Calculated properties

short-circuited Rh(111)/Hf₀.₅Zr₀.₅O₂(111)/Rh(111) capacitor with the film in the ferroelectric Pca2_1 phase, 6 cation planes thick, ordered alloy, fcc Rh strained to fit the film, abrupt single-domain model, polarization counted from cubic fluorite, with 1/2 O removed and 1/2 N added for each outermost cation at its top interface, polarized toward the top interface, at the interface that the polarization points toward
functional: r2SCAN+rVV10
remark: not checked against measurements
areal number density of film Zr to electrode Rh contacts: 19.9 per nm²
shortest distance from a film zirconium atom to an electrode rhodium atom: 2.65 Å
mean contact distance d(Zr_film–Rh_electrode): 3.30 Å
areal number density of film Hf to electrode Rh contacts: 17.7 per nm²
shortest distance from a film hafnium atom to an electrode rhodium atom: 2.75 Å
mean contact distance d(Hf_film–Rh_electrode): 3.17 Å